Compound	Space group	Case	Theory	Remark	Result	expt.
NiO	-	sheet	WC	-	electron work function 4.94 eV	-
NbSiC<sub>2</sub>	P3m1	-	PET-MAD-S 1.6 (machine-learned potential)	-	lowest zone-centre optic mode frequency (negative when imaginary) 107.7 cm-1	-
cobalt zinc oxide (CoZnO<sub>2</sub>)	Cm	-	GGA-PBE	doubtful	density of states N(E) averaged over approximately E<sub>F</sub> ± 0.4 eV 0.281 states/eV per atom	-
ZnSiN<sub>2</sub>	R3m	(0001) plane strained biaxially by +2.4%	PBE0@PBE	-	theoretical bandgap energy 2.64 eV	-
ordered Ba<sub>0.5</sub>Sr<sub>0.5</sub>ZrO<sub>3</sub>	P4/mmm	(110) plane strained biaxially by -0.8%	HSE06@PBE	-	theoretical bandgap energy 5.03 eV	-
Co3Cu	I4/mmm	-	AM05	-	total magnetic moment per atom 1.23 Bohr magnetons per atom	-
zinc-blende InSb	F-43m	-	GGA-PBEsol	-	Vickers hardness (empirical model) 3.037 GPa; polycrystalline longitudinal sound velocity 3.500 km s⁻¹; aggregate shear-wave velocity V<sub>S</sub> 1.884 km s⁻¹; Debye temperature from elastic constants 192.1 K	microindentation hardness 225 kgf/mm² (zinc blende, 20 g load, PMT-3 microhardness tester), longitudinal speed of sound 3.59 km/s (293 K), transverse speed of sound 1.91 km/s (293 K), Debye temperature 202 K
Rb2Ag2SiGeO6	C2	-	r2SCAN meta-GGA	-	m<sub>h</sub>* (harmonic average over directions) 1.196 m₀	-
titanium sulfide (TiS<sub>2</sub>)	-	sheet	HSE06 hybrid DFT	-	theoretical direct gap E<sub>g</sub>,dir 1.088 eV	-
SiGe	Ama2	-0.8% uniaxial strain along [100]	PET-MAD-S 1.6 (machine-learned potential)	-	average volume per atom 21.3 Å^3/atom	-
tin cadmium oxide (SnCdO<sub>2</sub>)	P4mm	-	PBE+D3(BJ)	-	theoretical bandgap energy 0.58 eV	-
lithium bismuth oxide (LiBiO<sub>2</sub>)	R-3m	-	GGA-PBE	-	density 7.457 g/cm3; average distance from each atom to its closest neighbor 2.389 Å; unit-cell parameter a 3.470 Å; lattice constant c 15.88 Å; mean bond length between the Bi site and its 6 nearest neighbours 2.426 Å	-
ordered K<sub>0.5</sub>Li<sub>0.5</sub>Ge	Imm2	-	PET-MAD-S 1.6 (machine-learned potential)	doubtful: it relaxed to a cell whose proportions differ from the given one's by over 8%; without LO-TO splitting	top zone-centre optical mode 348 cm-1	-
lithium manganese oxide (LiMn<sub>2</sub>O<sub>3</sub>)	C2/c	-	GGA-PBEsol	not the ground state	density of states N(E) averaged over approximately E<sub>F</sub> ± 0.4 eV 0.356 states/eV per atom; spin polarisation of the electronic states near the Fermi level -20.09 %; maximum spin magnetic moment on a single atom 3.636 μ_B	-
ordered Ta<sub>0.375</sub>Nb<sub>0.625</sub>C	P3m1	-	PET-OMat-S (machine-learned potential)	-	modulus of rigidity (Hill average) 95.77 GPa; E<sub>Hill</sub> 256.9 GPa; elastic stiffness constant C<sub>11</sub> 432.9 GPa; elastic stiffness constant C<sub>12</sub> 177.9 GPa; elastic stiffness constant C<sub>13</sub> 157.9 GPa; elastic stiffness constant C<sub>33</sub> 595.5 GPa	-
tin tungsten oxide (SnWO<sub>5</sub>)	Pmc2<sub>1</sub>	uniaxial strain ∥ [001]: +2%	r2SCAN meta-GGA	without LO-TO splitting	top zone-centre optical mode 1035 cm-1	-